Task: estimate the DFT (PBEsol) result for WMo₂CrC₄ (Pmm2).
Answer: cell length a 2.858 Å, lattice constant b 5.530 Å, cell length c 4.930 Å, density ρ 10.14 g/cm^3, ⟨d_NN⟩ 2.124 Å and W–neighbour distance averaged over the 6 closest atoms 2.189 Å

Q: What does DFT (PBEsol) give for Ca3Cu8Ga3 (P-1)?
A: The cell length a is 4.183 Å, the lattice constant b is 7.744 Å and the cell length c is 7.902 Å.

Q: What does DFT (r2SCAN) give for substitutional W on the Mo site (W_Mo) in CsVMo₂O₈ (P-3) (1-in-6 replacement)?
A: The cell length a is 5.709 Å, the cell length c is 8.039 Å, the average distance from the impurity site to the 4 nearest atoms is 1.776 Å and the relative change in mean atomic volume is 0.636 %.

Q: What does DFT (r2SCAN) give for SrAgBi (P4/nmm)?
A: The cell length a is 4.863 Å, the cell length c is 7.594 Å, the density ρ is 7.479 g/cm^3, the ⟨d_NN⟩ is 3.137 Å and the smallest interatomic separation is 3.031 Å.

Task: estimate the hybrid DFT (HSE06) result for substitutional K on the Sr site (K_Sr) in Sr₃MoO₆ (R-3) (1-in-12 replacement).
Answer: cell length a 9.817 Å, cell length c 11.47 Å, average distance from the impurity site to the 6 nearest atoms 2.650 Å and relative change in mean atomic volume 1.328 %

Q: What does DFT (r2SCAN) give for substitutional Pt on the Ta site (Pt_Ta) in cubic potassium tantalum oxide (1-in-7 replacement)?
A: The cell length a is 3.985 Å, the average distance from the impurity site to the 6 nearest atoms is 1.991 Å and the relative change in mean atomic volume is -0.791 %.

Task: estimate the DFT (PBEsol) result for substitutional Ga on the Si site (Ga_Si) in iron disilicide (FeSi₂) (P4/mmm) (1-in-16 replacement).
Answer: cell length a 2.681 Å, cell length c 5.138 Å, average distance from the impurity site to the 5 nearest atoms 2.438 Å and relative change in mean atomic volume 1.014 %

Q: What does DFT (PBEsol) give for Mn2Pt6Ni (Fmmm) (remark: not the ground state)?
A: The cell length a is 3.863 Å, the lattice constant b is 11.25 Å, the cell length c is 11.59 Å, the density ρ is 17.65 g/cm^3, the ⟨d_NN⟩ is 2.603 Å and the Mn–neighbour distance averaged over the 12 closest atoms is 2.670 Å.

Q: What does HSE06+D3 give for WMo3S4Se4 (P-6m2)?
A: The cell length a is 3.199 Å and the cell length c is 25.57 Å.

Task: estimate the DFT (PBEsol) result for Se substituting for Mg in Mg2Si (Fm-3m) (1 in 16).
Answer: cell length a 6.344 Å, average distance from the impurity site to the 4 nearest atoms 2.702 Å and relative change in mean atomic volume 1.072 %

Q: What does DFT (PBEsol) give for a (110)-oriented film of HfPtPb (slab thickness of about 11 Å)?
A: The cell length a is 4.526 Å, the lattice constant b is 6.400 Å, the ⟨d_NN⟩ is 2.729 Å and the thickness t measured between outermost atomic centres is 9.885 Å.

Task: estimate the DFT (r2SCAN) result for Co substituting for Ni in ZrNiB4 (Cmmm) (1 in 4).
Answer: cell length a 7.131 Å, lattice constant b 9.105 Å, cell length c 3.260 Å, average distance from the impurity site to the 10 nearest atoms 2.192 Å and relative change in mean atomic volume -0.495 %

Task: estimate the DFT (r2SCAN) result for substitutional Se on the N site (Se_N) in copper(I) tetracyanoborate (CuBC₄N₄) (P-43m) (1-in-16 replacement).
Answer: cell length a 5.455 Å, average distance from the dopant site to its nearest neighbor 1.683 Å and relative change in mean atomic volume 3.883 %

Task: estimate the DFT (r2SCAN) result for PtPS (P2₁3).
Answer: cell length a 5.841 Å

Q: What does DFT (r2SCAN) give for ordered In₀.₁₂₅Ga₀.₈₇₅P₀.₁₂₅Sb₀.₈₇₅ (Cm)?
A: The cell length a is 28.22 Å, the lattice constant b is 4.320 Å and the cell length c is 7.478 Å.

Task: estimate the DFT (r2SCAN) result for substitutional Pb on the Ga site (Pb_Ga) in Ti₄Ru₅Ga (P4/mmm) (1-in-4 replacement).
Answer: cell length a 3.077 Å, cell length c 15.28 Å, average distance from the impurity site to the 14 nearest atoms 2.867 Å and relative change in mean atomic volume 1.597 %

Q: What does DFT (r2SCAN) give for substitutional O on the N site (O_N) (site 2 of 8) in YSc₃In₄N₈ (R3m) (O doping level: 4.17%)?
A: The cell length a is 3.278 Å, the cell length c is 63.98 Å, the average distance from the impurity site to the 6 nearest atoms is 2.381 Å and the relative change in mean atomic volume is 0.081 %.

Q: What does DFT (r2SCAN) give for TiNb₃C₂N₂ (I4/mmm)?
A: The cell length a is 4.410 Å and the cell length c is 8.814 Å.

Q: What does DFT (r2SCAN) give for substitutional Na on the Cu site (Na_Cu) in infinite-layer CaCuO₂ (1-in-8 replacement)?
A: The cell length a is 3.862 Å, the cell length c is 3.156 Å, the average distance from the impurity site to the 4 nearest atoms is 2.072 Å and the relative change in mean atomic volume is 1.250 %.

Q: What does DFT (r2SCAN) give for substitutional Co on the Ni site (Co_Ni) in ScNi₂Al (Fm-3m) (1-in-16 replacement)?
A: The cell length a is 6.003 Å, the average distance from the impurity site to the 8 nearest atoms is 2.588 Å and the relative change in mean atomic volume is -0.239 %.

Q: What does DFT (r2SCAN) give for Hg₂SiTe₄ (I-42m)?
A: The cell length a is 6.513 Å and the cell length c is 11.44 Å.

Q: What does DFT (r2SCAN) give for substitutional Pd on the Cu site (Pd_Cu) (site 1 of 2) in kesterite CZGeS (1-in-8 replacement)?
A: The cell length a is 5.303 Å, the cell length c is 10.64 Å, the average distance from the impurity site to the 4 nearest atoms is 2.377 Å and the relative change in mean atomic volume is 0.890 %.

Task: estimate the DFT (PBEsol) result for Cs substituting for Fr in FrTlCl3 (R-3) (1 in 6).
Answer: cell length a 7.892 Å, cell length c 18.78 Å, average distance from the impurity site to the 12 nearest atoms 3.910 Å and relative change in mean atomic volume -0.246 %

Task: estimate the DFT (r2SCAN) result for CaMg₂AsSb (P3m1).
Answer: cell length a 4.506 Å and cell length c 7.349 Å